DFT results

r2SCAN predicts that Ag5F8 (C2/m, #12) (remark: has imaginary modes; without LO-TO splitting) has a maximum zone-center phonon frequency (no LO-TO splitting) of 490 1/cm. r2SCAN predicts that BaMnGe (P4/nmm, #129) (remark: without LO-TO splitting) has a maximum zone-center phonon frequency (no LO-TO splitting) of 200 1/cm. r2SCAN predicts that CaPtSb (Pnma, #62) (remark: without LO-TO splitting) has a maximum zone-center phonon frequency (no LO-TO splitting) of 214 1/cm. r2SCAN predicts that SrTiIrO6 (P312, #149) (remark: without LO-TO splitting) has a maximum zone-center phonon frequency (no LO-TO splitting) of 715 1/cm. r²SCAN+U gives SrFeRuO6 (P312, #149) (remark: without LO-TO splitting) a maximum zone-center phonon frequency (no LO-TO splitting) of 676 1/cm. r2SCAN gives Sr4CuZnW2O12 (P4/m) (remark: without LO-TO splitting) a maximum zone-center phonon frequency (no LO-TO splitting) of 846 1/cm. r2SCAN gives La(CN2)Cl (P2_1/m, #11) (remark: without LO-TO splitting) a maximum zone-center phonon frequency (no LO-TO splitting) of 2058 1/cm. r²SCAN+rVV10 predicts that Sr2SnBiP (P2_1/m, #11) (remark: without LO-TO splitting) has a maximum zone-center phonon frequency (no LO-TO splitting) of 297 1/cm. r2SCAN predicts that Ba2YO3F (P4/nmm, #129) (remark: without LO-TO splitting) has a maximum zone-center phonon frequency (no LO-TO splitting) of 565 1/cm. r²SCAN+U gives Fe(BF4)F (C2/c, #15) (remark: has imaginary modes; without LO-TO splitting) a maximum zone-center phonon frequency (no LO-TO splitting) of 1098 1/cm. r2SCAN gives LiCa3RuO6 (R-3c, #167) (remark: without LO-TO splitting) a maximum zone-center phonon frequency (no LO-TO splitting) of 717 1/cm. r2SCAN gives LiLa2HO3 (Immm, #71) (remark: without LO-TO splitting) a maximum zone-center phonon frequency (no LO-TO splitting) of 1348 1/cm. r²SCAN+rVV10 predicts that Cs2SeBr4 (I4/mmm, #139) (remark: without LO-TO splitting) has a maximum zone-center phonon frequency (no LO-TO splitting) of 166 1/cm. r²SCAN+U predicts that Ca2MnZrO6 (P2_1/c, #14) (remark: without LO-TO splitting) has a maximum zone-center phonon frequency (no LO-TO splitting) of 780 1/cm. r2SCAN gives SmBS3 (Pna2_1, #33) (remark: without LO-TO splitting) a maximum zone-center phonon frequency (no LO-TO splitting) of 880 1/cm. r²SCAN+rVV10 predicts that Mg2SiSe4 (I-42m, #121) (remark: without LO-TO splitting) has a maximum zone-center phonon frequency (no LO-TO splitting) of 436 1/cm. r2SCAN gives NiAs-type nickel selenide (remark: without LO-TO splitting) a maximum zone-center phonon frequency (no LO-TO splitting) of 208 1/cm. r2SCAN predicts that A15 Nb3Ir (remark: without LO-TO splitting) has a maximum zone-center phonon frequency (no LO-TO splitting) of 301 1/cm. r²SCAN+U gives BaSr2CrF8 (P-1, #2) (remark: without LO-TO splitting) a maximum zone-center phonon frequency (no LO-TO splitting) of 472 1/cm. r²SCAN+rVV10 predicts that Cu(IO3)(OH) (Pnma) (remark: without LO-TO splitting) has a maximum zone-center phonon frequency (no LO-TO splitting) of 3382 1/cm. r²SCAN+rVV10 gives Ba2InSbO (P21/m) (remark: without LO-TO splitting) a maximum zone-center phonon frequency (no LO-TO splitting) of 393 1/cm. r²SCAN+rVV10 gives BiMnSe2Br (Pnma) (remark: without LO-TO splitting) a maximum zone-center phonon frequency (no LO-TO splitting) of 212 1/cm. r2SCAN gives Y2Mo4O15 (P2_1/c, #14) (remark: without LO-TO splitting) a maximum zone-center phonon frequency (no LO-TO splitting) of 985 1/cm. r²SCAN+rVV10 gives K2LaCl5 (Pnma) (remark: without LO-TO splitting) a maximum zone-center phonon frequency (no LO-TO splitting) of 249 1/cm. r2SCAN gives Na2Sb4O7 (C2/c, #15) (remark: without LO-TO splitting) a maximum zone-center phonon frequency (no LO-TO splitting) of 714 1/cm. r²SCAN+rVV10 gives C6H15NO8 (P21) (remark: without LO-TO splitting) a maximum zone-center phonon frequency (no LO-TO splitting) of 3425 1/cm. r²SCAN+U gives Fe(SeO4)F (P-1) (remark: without LO-TO splitting) a maximum zone-center phonon frequency (no LO-TO splitting) of 925 1/cm. r2SCAN gives TiW3 (Fm-3m, #225) (remark: without LO-TO splitting) a maximum zone-center phonon frequency (no LO-TO splitting) of 296 1/cm. r²SCAN+U gives FeAlW2O8 (P-1, #2) (remark: without LO-TO splitting) a maximum zone-center phonon frequency (no LO-TO splitting) of 838 1/cm. r²SCAN+rVV10 gives Ba2LaInS5 (Cmc21) (remark: without LO-TO splitting) a maximum zone-center phonon frequency (no LO-TO splitting) of 350 1/cm. r²SCAN+U predicts that MnZrO3 (R3c, #161) (remark: without LO-TO splitting) has a maximum zone-center phonon frequency (no LO-TO splitting) of 735 1/cm. r2SCAN gives WAl5 (P6_322, #182) (remark: without LO-TO splitting) a maximum zone-center phonon frequency (no LO-TO splitting) of 422 1/cm.